Calculated properties

crystal & functional & remark & d_min(Ir_ads-Ir_surf) [Å] & shortest C–Ir bond length between adsorbate and surface [Å] & shortest H–Ir bond length between adsorbate and surface [Å] & shortest O–Ir bond length between adsorbate and surface [Å] & longest Ir-C bond length in the adsorbate [Å] & longest intra-adsorbate C-C bond length [Å] \\
\hline
Ir(CH3C(O)CHC(CH2)O)(C2H4)2(ads) on Ir(100) & rev-vdW-DF2 & a bond is so stretched that an adsorbate may be little more than its pieces & 2.62 & 2.12 & 1.83 & 2.12 & 2.18 & 1.50 \\